According to r²SCAN with HSE06 band edges, oxygen-site nitrogen in H-type La2Si2O7 (Wyckoff position 2i (0.3, 0.9, 0.98)) has a unpaired electrons (charge +3) of 0.00, a unpaired electrons (charge +2) of 1, a unpaired electrons (charge +1) of 0.00, a unpaired electrons (charge 0) of 1 and a unpaired electrons (charge -1) of 0.00.

At the HSE level, the (110) face of Mg2Si2As3P (C2, no. 5) (terminated by a half-occupied layer of As, with Mg beneath, from the bulk band edges) shows an ionization energy of 5.18 eV.

According to r²SCAN+rVV10, PtTe2 (P-3m1) has a layer electron affinity of 4.13 eV, a layer thickness between outermost nuclei of 2.81 Å, a layer strain when freed of -2.0 %, a layer spacing in the crystal of 5.30 Å and a shortest contact between layers of 3.48 Å.

At the r²SCAN level, the (111) face of Zn3Cs4F10 (Cmce, no. 64) (CsF2-terminated, with CsF beneath) shows a filled surface states above valence top of 0.12 eV, an empty surface states below conduction bottom of 0.19 eV and a tensile surface stress averaged over directions of 0.3 N/m.

At the r²SCAN with HSE06 band edges level, interstitial aluminum in monoclinic NbAlO4 (remark: further charges may be stable) shows a unpaired electrons (charge +3) of 0.00, a unpaired electrons (charge +1) of 0.00 and a unpaired electrons (charge 0) of 1.

At the DD-RSH-CAM level, a nitrogen-on-zinc antisite defect in orthorhombic ZnSiN2 shows a transition level above valence band (-1/-2) of 4.39 eV, a transition level below conduction band (-1/-2) of 1.10 eV, a transition level above valence band (-2/-3) of 4.71 eV and a transition level below conduction band (-2/-3) of 0.78 eV.

At the r²SCAN level, a neutral silicon monovacancy in CoSi2 (Cmce, no. 64) (8f site at (0, 0.16, 0.34), Si-rich conditions) shows a formation energy of 2.20 eV.

According to r²SCAN+rVV10, the (041) face of HfTe5 (Cmcm, no. 63) (terminated by Te (out of 3 Te), with Te, Hf, 3 Te, 2 Te (out of 3 Te) and Te beneath and, on the other side, terminated by Te (out of 3 Te), with Te, Te, Hf, Te, 3 Te, 2 Te (out of 3 Te) and Te beneath) has a mean surface energy of 0.23 J/m² and a mean tensile surface stress averaged over directions of 0.1 N/m.

At the HSE level, the (110) surface of Mg2CdZnSe4 (I-42m) (ending in CdZnSe2 over Se, from the bulk band edges) shows an electron affinity of 4.08 eV.

At the r²SCAN+rVV10 level, Ce2NI3 (C2/m, no. 12) shows a volume of 32.9 Å³/atom.

At the r²SCAN+U level, the (100) face of MnP2O6 (C2/c, no. 15) (O-terminated, with O and O beneath, from the bulk band edges) shows an electron affinity of 3.11 eV.

At the r²SCAN on a learned potential's paths level, barium diffusion via vacancies in AuBa3Si2 (P21/c, no. 14) (path: the easiest that leads in all three directions) shows a migration barrier in all three directions of 0.63 eV.

At the r²SCAN with HSE06 band edges level, a lithium-on-indium antisite defect in InLi4AsO6 (C2, no. 5) shows an emission width at 300 K (electron capture at charge -1) of 0.80 eV.

At the r²SCAN+U level, the (10-10) surface of CuCrO2 (P63/mmc) (ending in CuO2 over 2 Cr) shows a filled surface states above valence top of 0.41 eV, an empty surface states below conduction bottom of 0.32 eV and a tensile surface stress averaged over directions of 0.8 N/m.

At the r²SCAN level, the (10-10) face of ScF3 (P6/mmm, no. 191) (terminated by a half-occupied layer of ScF, with 2 F beneath) shows a surface energy of 0.36 J/m2.

At the r²SCAN with HSE06 band edges level, interstitial Mg in MgZnS2 (P-4m2) shows a unpaired electrons (charge +2) of 0.00, a unpaired electrons (charge +1) of 1 and a unpaired electrons (charge 0) of 0.00.

According to HSE, interstitial selenium in ZnSe has a transition level above valence band (+1/0) of 0.49 eV and a transition level below conduction band (+1/0) of 1.92 eV.

According to r²SCAN+rVV10 with HSE06 band edges, Ga vacancy in Ga2Te3 (Cc) (site 4a at 0 0.09 0) has a transition level above valence band (0/-1) of 0.03 eV, a transition level below conduction band (0/-1) of 1.32 eV, a transition level above valence band (-1/-3) of 0.93 eV and a transition level below conduction band (-1/-3) of 0.42 eV.

At the r²SCAN with HSE06 band edges level, copper-site terbium in CuBSeS (Cc, no. 9) (remark: further charges may be stable; 4f levels left out) shows a transition level above valence band (+2/+1) of 1.46 eV, a transition level below conduction band (+2/+1) of 0.91 eV, a transition level above valence band (+1/0) of 1.52 eV and a transition level below conduction band (+1/0) of 0.85 eV.

At the r²SCAN+rVV10 with HSE06 band edges level, a tin-on-zinc antisite defect in Sn2Zn2As3P (C2, no. 5) (at the defect's most favorable μ limit) shows a formation energy with Fermi level at valence band top (charge +2) of -0.28 eV, a formation energy with Fermi level at valence band top (charge +1) of 0.68 eV and a formation energy with Fermi level at valence band top (charge 0) of 1.64 eV.

According to r²SCAN with HSE06 band edges, sodium-site cerium in antiperovskite Na3OCl (at the defect's most favorable μ limit) (remark: further charges may be stable) has a formation energy with Fermi level in mid gap of 0.89 eV.

At the r²SCAN level, the (110) surface of Tl2Fe3S4 (Ibam) (ending in Fe over 2 S, Tl and Fe) shows a moment within spheres of topmost atoms (Fe) of 3.22 μB.

At the r²SCAN level, the (001) face of Al5Co4Mn (P4/mmm, no. 123) (Al-terminated, with Co, Al, Co, Al, Co, Al and Co beneath) shows a work function of 3.63 eV.

According to r²SCAN with HSE06 band edges, interstitial selenium in Zn4Se3S (R3m, no. 160) has a unpaired electrons (charge +1) of 1, a unpaired electrons (charge 0) of 0.00 and a unpaired electrons (charge -2) of 0.00.

According to r²SCAN, the (001) surface of HfNiCuSi2 (I-4m2) (ending in half a plane of Si over Hf) has a work function of 4.75 eV.

At the PBE0 level, the vacancy-lithium pair (V_Hf–Li_i) in monoclinic HfO2 (remark: the atom fills the vacancy; v_Hf(-4) may not be converged) shows a binding energy (positive if they attract) (v_Hf(-4) + Li_i(+1) → v_Hf–Li_i(-3)) of 3.92 eV.

According to HSE, Al on Ga's site next to N on O's site in InGaZnO4 (P2/m) (an ordered alloy) has a transition level above valence band (+2/0) of 1.10 eV, a transition level below conduction band (+2/0) of 1.88 eV, a transition level above valence band (0/-1) of 2.24 eV and a transition level below conduction band (0/-1) of 0.74 eV.

At the r²SCAN level, the (001) face of DyLiP4O12 (C2/c, no. 15) (O-terminated, with 2 O beneath, from the bulk band edges) (remark: 4f levels left out) shows an electron affinity of 1.32 eV.

According to HSE, the germanium-hafnium pair (Ge_La–Hf_La) in hexagonal La2O3 (remark: the host may rearrange around Ge_La–Hf_La(-2); shallow levels aren't counted) has a lowest stable charge of -2 e.

At the r²SCAN with HSE06 band edges level, oxygen-site carbon in two-layer pseudowollastonite (CaSiO3) (C2/c, no. 15) (crystallographic site 8f, atomic coordinates (0.11, 0.31, 0.75)) (remark: further charges may be stable) shows a zero phonon line (electron capture at charge +1) of 3.44 eV, a relaxation energy (electron capture at charge +1) of 1.31 eV, a mean phonon energy (electron capture at charge +1) of 94 meV, a lower bound on the Huang Rhys factor (electron capture at charge +1) of 14.0, a classical barrier to nonradiative capture (electron capture at charge +1) of 0.87 eV and an emission peak if radiative (electron capture at charge +1) of 2.13 eV.

At the HSE level, the yttrium-zinc pair (Y_Al–Zn_Al) in alpha-Al2O3 shows a binding energy (positive if they attract) (Fermi level at the valence band's top) of 0.13 eV, a binding energy (positive if they attract) (Fermi level at mid-gap) of 0.08 eV, a binding energy (positive if they attract) (Fermi level at the conduction band's bottom) of 0.08 eV and a binding energy (positive if they attract) (between neutral defects) of 0.32 eV.

In experiments on SnS2 (P-3m1), the electron affinity is 4.2 eV. According to r²SCAN+rVV10, the (0001) face of SnS2 (R-3m, no. 166) (S-terminated, with Sn beneath, from the bulk band edges) has an electron affinity of 5.28 eV.